Simulation summary

Compound, Space group, Case, Theory, Remark, Result
ZrSrGe2O7, C2, "Sb_Ge center, 1 in 6", TASK, -, net spin moment of the cell 0.998 μB; largest spin moment on one atom 0.238 μB
La2CrO6, C2/c, "N substituting for O (site 3 of 3), 1 in 24", DFT (r2SCAN), -, net spin moment of the cell 1 μB; largest spin moment on one atom 0.792 μB
Sn3Zr2S5Se5, P3m1, "Br_Se center (site 5 of 5), 1 in 15", DFT (LDA), doubtful, net spin moment of the cell 0.000 μB; largest spin moment on one atom 0.000 μB
Zn2CuP2O8, P-1, "V_Zn^0 center, 26-atom cell", LDA+U, -, net spin moment of the cell 0.000 μB; largest spin moment on one atom 0.033 μB
H6Cu3ZnO6Cl2, P-3m1, "neutral H vacancy, 36-atom cell", DFT (PBEsol), -, net spin moment of the cell 5 μB; largest spin moment on one atom 0.621 μB
FeCuI4, C2, "Ru_Fe center, 1 in 6", BEEF-vdW, "doubtful: a missing or small moment may come from starting with too little spin, or none", net spin moment of the cell 3.999 μB
O1-NiO2, -, "Cd_Ni center, 16.7% Cd", LDA+U, -, net spin moment of the cell 2 μB; largest spin moment on one atom 0.251 μB
huanzalaite (WMgO4), -, "Re_Mg center, 1 in 4", DFT (LDA), -, net spin moment of the cell 0.990 μB; largest spin moment on one atom 0.775 μB
ordered Sn1.5Si1.5N4, C2, "V_Sn^0 center (site 2 of 2), 28-atom cell", DFT (r2SCAN), -, net spin moment of the cell 4 μB; largest spin moment on one atom 0.579 μB
AgCsSiAs2, C2/m, "V_Ag^0 center, 30-atom cell", MS0, "doubtful: the moment doesn't fit the electron count, so bands are partly filled on this k-mesh", net spin moment of the cell 0.668 μB; largest spin moment on one atom 0.112 μB
AcNa2KI6, R3, "Ac_Na^0 center (site 1 of 2), 30-atom cell", DFT (r2SCAN), -, net spin moment of the cell 2 μB; largest spin moment on one atom 0.427 μB
Re2NiO8, P-3m1, "V_Re^0 center, 33-atom cell", LDA+U, -, net spin moment of the cell 7 μB; largest spin moment on one atom 1.728 μB
MoCoSr2O6, I4/m, "Ca_Sr center, 1 in 6", DFT (r2SCAN), not the ground state, net spin moment of the cell 9 μB; largest spin moment on one atom 2.646 μB
Ba3Ti2MnO9, P-3m1, "neutral O vacancy (next to 1 Mn and 1 Ti), 30-atom cell", DFT (r2SCAN), -, net spin moment of the cell 8 μB; largest spin moment on one atom 3.321 μB
FeCsI4, P2_1/c, "S_I center (site 4 of 4), 1 in 16", N12, not the ground state, net spin moment of the cell 18.99 μB; largest spin moment on one atom 3.398 μB
johachidolite AlCaB3O7, -, "Zn_Al center, 1 in 4", DFT (PBEsol), -, net spin moment of the cell 1 μB; largest spin moment on one atom 0.170 μB
ordered In0.5Ga0.5S0.5Te0.5, Pm, "V_In^0 center (next to 1 In and 3 Te), 32-atom cell", hybrid DFT (HSE06), doubtful, net spin moment of the cell 1 μB
Ta3Nb4N7, P3m1, "Bi substituting for Ta (site 3 of 3), 16.7% Bi", r2SCAN+rVV10, doubtful, net spin moment of the cell 0.143 μB; largest spin moment on one atom 0.025 μB
chalcopyrite InCuS2, -, "Gd_In center, 1 in 8", DFT (PBEsol), -, net spin moment of the cell 7 μB; largest spin moment on one atom 6.860 μB
tetragonal GeO2, -, "Zn_Ge center, 1 in 16", DFT (PBEsol), "doubtful: the moment doesn't fit the electron count, so bands are partly filled on this k-mesh", net spin moment of the cell 0.912 μB; largest spin moment on one atom 0.158 μB
In2Rb4S5, P-1, "N_S center (site 3 of 5), 5% N", r2SCAN+rVV10, -, net spin moment of the cell 1 μB; largest spin moment on one atom 0.779 μB
ordered Mg0.375Zn0.625O, Fmm2, "Cu_Mg center (site 2 of 2), 1 in 6", r2SCAN+D3(BJ)-ATM, -, net spin moment of the cell 1 μB; largest spin moment on one atom 0.667 μB
Cs3KS2, P-4m2, "Ba substituting for Cs (site 2 of 3), 1 in 12", AM05, doubtful, net spin moment of the cell 0.111 μB; largest spin moment on one atom 0.001 μB
As2S3, Pnma, "Ge_As center (5-fold site), 6.25% Ge", LC-ωPBE, -, net spin moment of the cell 1 μB; largest spin moment on one atom 0.234 μB
Cs4HF3, Pm-3m, "V_H^0 center, 32-atom cell", DFT (r2SCAN), -, net spin moment of the cell 1 μB; largest spin moment on one atom 0.026 μB
karrooite (Ti2MgO5), -, "Co_Ti center, 1 in 12", DFT (PBEsol), -, net spin moment of the cell 1 μB; largest spin moment on one atom 0.726 μB
Mo2TlO2Cl7, Pmmn, "V_Cl^0 center (site 1 of 3), 24-atom cell", DFT (LDA), -, net spin moment of the cell 2.995 μB; largest spin moment on one atom 0.689 μB
Cu3PS4, Pmn2_1, "Fe_P center, 1 in 4", DFT (PBEsol), -, net spin moment of the cell 3 μB; largest spin moment on one atom 2.419 μB
ordered In0.125Ga0.375Al0.5N, P1, "In_i^0 center, 32-atom cell", BLYP, -, net spin moment of the cell 0.922 μB; largest spin moment on one atom 0.151 μB
VTaO5, Pnma, "Br_O center (site 1 of 4), 1 in 20", r2SCAN+D3(BJ), -, net spin moment of the cell 1 μB; largest spin moment on one atom 0.624 μB
In2Ga2Al3As7, Cm, "neutral As vacancy (site 2 of 7), 56-atom cell", r2SCAN+D3(BJ), "doubtful: the moment doesn't fit the electron count, so bands are partly filled on this k-mesh", net spin moment of the cell 0.778 μB; largest spin moment on one atom 0.080 μB
V4MgO10, P-1, "Mo_V center (4-fold site), 1 in 8", vdW-DF-cx, -, net spin moment of the cell 5 μB; largest spin moment on one atom 1.299 μB